the amorphous Al0.7Hf0.3ON0.43/GaN insulator-semiconductor interface was studied in r²SCAN (remark: a learned potential made the glass), where its insulator density equals 5.503 g/cm³ and its insulator's optical permittivity equals 3.869. Within r²SCAN, amorphous Al1O1.09N0.27 on SiGe (remark: a learned potential made the glass; this method failed its lab check) is found to have an insulator density of 2.942 g/cm³ and an insulator's optical permittivity of 2.980.